Computed values

When Pb2MgReO6 (#225) is calculated with r2SCAN, the density is 9.54 g/cm³, the cohesive energy is 5.00 eV/atom and the states at Fermi level is 0.32 per eV per atom.
We ran r2SCAN on MnGaSi (#139) and found that its energy of the cheapest swap of two unlike atoms is 1.00 eV.